dissociative electron ionisation of an isolated RuF3(NH2) molecule into RuF2(NH2)⁺, atomic fluorine and 2 outgoing electrons | ωB97M-V//ωB97X-D3(BJ) (remark: not checked against measurements; a ground state's spin is unsure) | thermochemical threshold energy at 0 K: 12.29 eV
gas-phase DEA reaction PH2I + e⁻ → PHI + H⁻ | CCSD(T)//ωB97X-D3(BJ) (remark: not checked against measurements) | thermochemical threshold energy at 0 K: 2.53 eV
gas-phase dissociative electron attachment e⁻ + SiMe → Si + CH3⁻ | CCSD(T)//ωB97X-D3(BJ) (remark: not checked against measurements) | thermochemical threshold energy at 0 K: 2.88 eV
electron-impact fragmentation of GeCl(OH) gas into the positive ion GeCl⁺ and the negative ion OH⁻ | CCSD(T)//ωB97X-D3(BJ) (remark: not checked against measurements) | thermochemical threshold energy at 0 K: 10.08 eV
the gas-phase ion-pair formation e⁻ + HfCpF2 → HfF2⁺ + Cp⁻ + e⁻ | B2GP-PLYP-D3(BJ)//ωB97X-D3(BJ) (remark: not checked against measurements) | thermochemical threshold energy at 0 K: 10.28 eV
the gas-phase dissociative ionization e⁻ + HfH3Cl → HfH2Cl + H⁺ + 2 e⁻ | CCSD(T)//ωB97X-D3(BJ) (remark: not checked against measurements) | thermochemical threshold energy at 0 K: 16.95 eV
the gas-phase dissociative electron attachment e⁻ + Si(nPr) → Si + nPr⁻ | B2GP-PLYP-D3(BJ)//ωB97X-D3(BJ) (remark: not checked against measurements) | thermochemical threshold energy at 0 K: 2.91 eV
the gas-phase dissociative ionization e⁻ + Pt(CO)2(SMe2) → Pt(CO)2⁺ + Me2S + 2 e⁻ | r2SCAN-D4//ωB97X-D3(BJ) (remark: not checked against measurements) | thermochemical threshold energy at 0 K: 10.21 eV
the gas-phase dissociative electron attachment e⁻ + PtBr2(CO) → PtBr2⁻ + CO | CCSD(T)//ωB97X-D3(BJ) (remark: not checked against measurements) | thermochemical threshold energy at 0 K: -2.01 eV
gas-phase dissociative ionization e⁻ + Te(OH)(OMe) → Te(OMe)⁺ + OH + 2 e⁻ | ωB97M-V//ωB97X-D3(BJ) (remark: not checked against measurements) | thermochemical threshold energy at 0 K: 11.17 eV
gas-phase electron-impact dissociative ionization SnH2F + e⁻ → SnH2⁺ (weakly bound complex) + F + 2e⁻ | ωB97M-V//ωB97X-D3(BJ) (remark: not checked against measurements) | thermochemical threshold energy at 0 K: 11.59 eV
the gas-phase ion-pair formation e⁻ + HfCl3I → HfCl2I⁺ + Cl⁻ + e⁻ | PBE0-D3(BJ)//ωB97X-D3(BJ) (remark: not checked against measurements) | thermochemical threshold energy at 0 K: 9.23 eV
gas-phase dissociative electron attachment e⁻ + GaMe2(StBu) → GaMe2⁻ + StBu | r2SCAN-D4//ωB97X-D3(BJ) (remark: not checked against measurements) | thermochemical threshold energy at 0 K: 2.63 eV
dipolar dissociation (DD) channel e⁻ + AlCl3(NH3) → Cl⁻ + [AlCl2(NH3)]⁺ + e⁻ (gas phase) | PBE0-D3(BJ)//ωB97X-D3(BJ) (remark: not checked against measurements) | thermochemical threshold energy at 0 K: 7.91 eV
gas-phase dissociative electron attachment e⁻ + Hf(tBu)(OMe)3 → Hf(OMe)3 + tBu⁻ | PBE0-D3(BJ)//ωB97X-D3(BJ) (remark: not checked against measurements) | thermochemical threshold energy at 0 K: 2.98 eV
the gas-phase dissociative electron attachment e⁻ + C2H5Cl → CH2Cl⁻ + CH3, parent molecule: chloroethane | r2SCAN-D4//ωB97X-D3(BJ) (remark: not checked against measurements) | thermochemical threshold energy at 0 K: 2.95 eV